Calculated properties

DFT (r2SCAN) run on In2AlN3 (indium aluminum nitride) (P3m1), (0001) plane strained biaxially by -2% finished: unit-cell parameter a = 3.313 angstrom, cell length c = 8.480 angstrom, D_calc = 6.151 g cm⁻³, mean NN distance = 2.002 angstrom, smallest first-neighbour distance of nitrogen = 1.852 angstrom, first-shell N bond distance (max.) = 2.181 angstrom
hybrid DFT (HSE06) run on K-Ag-Bi compound K3Ag3Bi2 (R-3m) finished: conduction-band effective mass = 0.25 mₑ
DFT (r2SCAN) run on AlB2As3 (I-4m2) finished: lowest ω_opt(Γ) (< 0 if imaginary) = 113.3 cm⁻¹, κl,avg (300 K) = 95.18 W/(m·K), phonon thermal conductivity perpendicular to the c-axis at 300 K = 110.0 W/(m·K), average lattice thermal conductivity of the isotopically pure crystal at 300 K = 97.33 W/(m·K)
DFT (r2SCAN) run on CsRbPtH2 (R3m) (remark: without LO-TO splitting) finished: highest optical phonon frequency at Γ = 2035 cm⁻¹
DFT (PBEsol) run on ordered Rb2Se0.5Te0.5 (R-3m), (11-20) plane strained biaxially by -2.4% finished: theoretical smallest direct gap = 1.935 eV
DFT (PBEsol) run on BaAl2O4 (barium aluminum oxide) (C2), uniaxial strain ∥ [001]: -3.6% finished: static εr = 11.3
TPSS run on ZrP2O6F2 (P-3m1), +2% biaxial strain in the (0001) plane finished: theoretical smallest direct gap = 4.181 eV
DFT (PBEsol) run on Rh-Cu compound RhCu7 (P4/mmm) (remark: without LO-TO splitting) finished: highest optical phonon frequency at Γ = 260 cm⁻¹
hybrid DFT (HSE06) run on Gd3ScO (Pm-3m), -1.2% biaxial strain in the (001) plane (remark: not the ground state) finished: electronic DOS in a window of about ±0.2 eV centered on the Fermi energy = 0.490 states/eV per atom, spin polarization near EF = 14.73 %, highest spin moment of any atom = 7.292 μ_B, E_strained − E_unstrained = 2.169 meV/atom, average in-plane stress (σxx + σyy)/2 (tensile > 0) = -1.232 GPa
DFT (PBEsol) run on Ti6ZrMoC4 (titanium zirconium molybdenum carbide) (R3m) finished: lowest ω_opt(Γ) (< 0 if imaginary) = 185.2 cm⁻¹, ab-plane electron-phonon resistivity at 300 K = 93.28 uOhm cm, phonon contribution to the c-axis resistivity at 300 K = 94.27 uOhm cm, λep = 0.491, electron MFP at 300 K = 2.410 nm
DFT (r2SCAN) run on VNb5N6 (vanadium niobium nitride) (R32) finished: electronic DOS in a window of about ±0.4 eV centered on the Fermi energy = 0.141 states/eV per atom
hybrid DFT (HSE06) run on Ga6Si5 (gallium silicide) (R-3c) finished: C13 = 40.80 GPa, C33 = 170.2 GPa, C44 = 58.21 GPa, polycrystalline Poisson's ratio ν (Hill average) = 0.206, longitudinal acoustic velocity (polycrystalline average) = 5.947 km/s, transverse sound velocity vt of the polycrystalline aggregate = 3.619 km/s